According to r2SCAN+rVV10, a t-HfO2 (101) slab in vacuum (P42/nmc, 6 cation layers) (indexed on a 3.6 × 3.6 × 5.2 Å cell, 1×2 cell, bare, doped with 1 Si for Hf per 89 Å² cell, dopants in the middle layers) (remark: not checked against measurements) has a mean CN_eff(Si) of 4.0, an average nearest-neighbor bond length of Si of 1.683 Å, a mean Si Bader charge of 3.20 e and a mean change in the vectors of bonds distant from the dopant sites of 0.13 Å. According to r2SCAN+rVV10//rev-vdW-DF2, SiClI3(ads) → SiI3(ads) + Cl(ads) on Ni-terminated δ-Ni2Si(100) (axes b < a < c) (remark: the same calculation in rev-vdW-DF2 missed its lab check; DFT didn't follow the whole path) has an activation energy (Ea) relative to the adsorbed reactant state of 0.12 eV and a transition-state energy referenced to the vapor-phase reactant of -1.95 eV. At the one-shot HSE06 on r2SCAN+rVV10 orbitals and geometries level, a free-standing (100) slab of cubic (Fm-3m) ZrO2 with 6 cation layers (clean surface, symmetry-constrained) (remark: not checked against measurements; keeps its phase only while its symmetry is held; the k-mesh can miss a band edge) shows an EA (bulk band edge, mean of both faces) of 3.53 eV. At the HSE06 hybrid DFT level, Ni_i in GaSb (remark: an unsure finite-size correction; a lower state may be missing; this method missed its lab check on levels) shows a free-to-bound emission linewidth at 300 K (electron capture in charge state +1) of 0.20 eV. At the r2SCAN+rVV10 level, w-AlN:Lu with Lu at 33.3% of cation sites ((0001)-oriented film at -2% biaxial strain, single Al32Lu16N48 special quasirandom structure) shows a volume/cation of 23.81 Å^3, a c/a of 1.609, a ⟨u⟩ of 0.3829 and a mean in-plane stress (tensile positive) of -5.9 GPa. According to harmonic transition-state theory on optB88-vdW//rev-vdW-DF2, the dissociation of adsorbed IrH(CO)3 into adsorbed Ir(CO)3 and H on the Al/Ir-terminated IrAl(110) surface (remark: the same calculation in rev-vdW-DF2 missed its lab check on barriers) has a log10 of the forward rate constant in s⁻¹ at 200 °C of 12.7, a log10 of the forward rate constant in s⁻¹ at 300 °C of 12.8, a log10 of the forward rate constant in s⁻¹ at 400 °C of 12.9 and a base-10 logarithm of the per-site reverse rate constant in s⁻¹ at 300 °C and unit coverages of 7.8. At the r2SCAN+rVV10 level, fluorinated wurtzite ZnO(0001), with 5.6 bridging F per nm² (1.08 nm² cell) (remark: the polar slab has an unscreened field) shows a highest occupied state of the slab's upper half relative to the vacuum level of -6.83 eV and a local LUMO energy in the slab's upper half (vacuum level as zero) of -5.19 eV. At the r2SCAN+rVV10 level, wurtzite-structure AlN with 12.5% cation-site occupancy by hafnium and 4.17% charge-compensating metal-site vacancies (fully relaxed, single Al40Hf6N48 SQS) (remark: this method missed its lab check) shows a k_t² of 16.3 %.